Computed values

According to r2SCAN+D3(BJ)-ATM, the orthorhombic Ru6Al5P (001) surface (space group #71) (18.8 Å slab) (remark: doubtful: it includes the strain energy of another functional's geometry) has a surface energy σ of 2.72 J/m². According to PBEsol, the (001) surface of VW (space group Imma) (17.4 Å film) has a surface energy σ of 3.22 J/m². According to SOGGA, the tetragonal ScZrSi (100) surface (space group #129) (12.0 Å slab) (remark: doubtful: it includes the strain energy of another functional's geometry) has a surface energy σ of 1.76 J/m². According to PBEsol, the orthorhombic MoRh2 (001) surface (space group #62) (4.1 Å slab) has a surface energy σ of 3.09 J/m². At the r²SCAN level, the tetragonal Sc3PdAg2 (101) surface (space group #123) (9.5 Å slab) shows a surface energy σ of 1.45 J/m². According to HSE06, the tetragonal In4SbSe3 (100) surface (space group #139) (14.7 Å slab) (remark: doubtful: it includes the strain energy of another functional's geometry) has a surface energy σ of 0.25 J/m². According to PBEsol, the (101) surface of RhCu2Al3 (space group P4/mmm) (11.4 Å film) has a surface energy σ of 1.76 J/m². According to HSE06, the trigonal ordered Zr0.5Ti0.5Mn2 (10-10) surface (space group #164) (12.4 Å slab) (remark: doubtful: it includes the strain energy of another functional's geometry) has a surface energy σ of 2.43 J/m².